DFT results

hybrid DFT (HSE06) predicts that TaRu5CoAl5 [#119] has a calculated band gap of 0.00 eV.
DFT (r2SCAN) predicts that TaNb11 [#71] (-1% equibiaxial strain in (010)) has a calculated band gap of 0.00 eV.